Calculated properties

| crystal | space group | system | theory | remark | ΔHf [eV atom⁻¹] |
|---|---|---|---|---|---|
| cubic TaZnYSrO6 | F-43m | - | GGA-PBE | - | -2.60 |
| orthorhombic Mn5Pr2Si4 | Fmmm | - | GGA-PBE | - | -0.37 |
| orthorhombic TiZr2HfO8 | C222 | - | DFT-LDA | doubtful: it includes the strain energy of another functional's geometry | -3.69 |
| cubic GaPb | Pm-3m | - | optB86b-vdW | - | 0.07 |
| rhombohedral PbSiCSn | R3m | - | r²SCAN+rVV10 | - | 0.46 |
| tetragonal Ga5CuTe8 | P-42m | - | PBE+D3(BJ) | doubtful: it includes the strain energy of another functional's geometry | -0.23 |
| cubic LuYO3 | Pm-3m | - | GGA-PBEsol | - | -2.86 |
| trigonal Co2Ir | P-3m1 | - | GGA-PBEsol | not the ground state | 0.09 |
| tetragonal Ni3Co3FeMn | P-4m2 | - | vdW-DF2 | - | -0.06 |
| hexagonal FeCrB4 | P-6m2 | - | PET-OMat-S (machine-learned potential) | - | -0.28 |
| monoclinic InSc4Y2N7 | Cm | - | DFT-LDA | - | -1.88 |
| monoclinic Sn2TiZrSe8 | P2/m | - | DFT-LDA | - | -0.77 |
| tetragonal GaLiBa2O4 | P4/mmm | - | DFT-LDA | doubtful: it includes the strain energy of another functional's geometry | -2.66 |
| Zn4Te3S | Cc | P1 order with 42% unlike pairs | PW91 | - | -0.45 |
| orthorhombic VTaTi2Si4 | Pmm2 | - | vdW-DF-cx | doubtful: it includes the strain energy of another functional's geometry | -0.44 |
| orthorhombic ZnCu2MgO4 | Pmmm | - | r2SCAN meta-GGA | - | -1.47 |